Simulation summary

| compound | system | theory | mean S–Ge distance over 3 neighbors of the defect S atom in a 64-site cell with one k-point [Å] |
|---|---|---|---|
| alpha-Ge | S-Bi pair (S_{Ge}–Bi_{Ge}), at the measured lattice, charge +1, C3v symmetry | DFT (PBEsol) | 2.410 |